First-principles data

[r2SCAN+rVV10 on r2SCAN geometries] bare TiN(100), one impact of a neutral 25 eV F atom, incident along the normal, aimed at a point 0.1 Å from the highest Ti atom, on a line that passes 0.10 Å from Ti 0.2 Å below the top and 0.10 Å from N 2.2 Å below the top, slab at 0 K, at the moment of the greatest force on the projectile (remark: not checked against measurements; one trajectory, not a mean): E_pot − E_pot(slab at rest, projectile at ∞) = 19.15 eV
[r²SCAN] rearranged form of bare β-Si3N4(0001), one impact of a neutral 25 eV Ne atom, incident along the normal, on a line that passes 1.78 Å from N 0.8 Å below the top and 0.46 Å from Si 1.9 Å below the top, slab at 0 K, at the moment of the greatest force on the projectile (remark: not checked against measurements; one trajectory, not a mean): E_pot − E_pot(slab at rest, projectile at ∞) = 15.20 eV
[PBEsol on r2SCAN geometries] bare MgO(100), one impact of a neutral 50 eV Ar atom, incident along the normal, on a line that passes 0.62 Å from O at the top and 1.48 Å from Mg at the top, slab at 0 K, at the moment of the greatest force on the projectile (remark: not checked against measurements; one trajectory, not a mean): E_pot − E_pot(slab at rest, projectile at ∞) = 15.70 eV
[r²SCAN] m-HfO₂(1̄11) fluorinated to 18.3 F atoms/nm², one impact of a neutral 75 eV Ar atom, incident along the normal, aimed at a point 0.1 Å from the middle of the widest gap between the top atoms, on a line that passes 1.73 Å from F 1.0 Å above the top and 1.85 Å from F 0.3 Å above the top, slab at 0 K, at the moment of the greatest force on the projectile (remark: not checked against measurements; one trajectory, not a mean): E_pot − E_pot(slab at rest, projectile at ∞) = 54.44 eV